PBEsol predicts that the neutral V(Al) defect in TiAl3 (space group P63/mmc, No. 194) (supercell of 48 atoms, under aluminum-rich conditions) has an E_form of 1.30 eV.
MACE-MPA-0+D3(BJ) (machine-learned potential) predicts that WSeS (space group Cm, No. 8) has an average volume per atom of 19.2 Å^3/atom.
HSE06+D3 predicts that a sheet of Sc2O2ClBr (space group Pmm2) (2 layers) (remark: doubtful) has an electron affinity of 3.43 eV.
r2SCAN gives K2LaBiSe4 (space group P2/m, No. 10) a crystal density of 4.888 g/cm3, an average nearest-neighbor distance of 3.075 Å, an a of 7.549 Å, a b of 4.366 Å, a cell length c of 8.053 Å and a ∠(a, c) of the conventional cell of 108.3 deg.
HSEsol gives the LiCaCoH6 (110) surface (space group F-43m, No. 216) (4.7 Å thick layer) an E_vac − E_VBM of 6.42 eV.
HISS gives the Pb3Sn2S3Se2 (100) surface (space group I4mm, No. 107) (8.4 Å thick layer) a computed minimum direct energy gap of 1.582 eV.
r2SCAN+SOC gives a neutral Mo-on-Al antisite (next to 6 Al, 3 Mo and 3 Nb) in Nb2MoAlC2 (space group P3m1) (48-atom cell, from the pure elements) (remark: doubtful: it includes the strain energy of another functional's geometry) an E_form of 1.38 eV.
LDA predicts that the Si3Ge2Sn (010) surface (space group Cm, No. 8) (H-capped slab of thickness 6.0 Å) has an E_vac − E_VBM of 4.69 eV.
PBEsol gives the Cd2ZnTe3 (100) surface (space group C2, No. 5) (13.5 Å thick layer) a γ_surf of 0.29 J m-2.
SevenNet-0 (machine-learned potential) gives Ca2PdPt5Al4 (space group Cmmm, No. 65) a heat of formation of -1.02 eV/atom.
r2SCAN-L gives a neutral Co vacancy in MnFe4Co3 (space group R-3m) (32-atom cell, from the pure elements) (remark: doubtful: it includes the strain energy of another functional's geometry) an E_form of 2.17 eV.
PBEsol gives the Pd(Au) defect (site 2 of 2) in Au (space group C2/m, No. 12) (sublattice concentration 1/27) a ΔE_sub of -0.31 eV.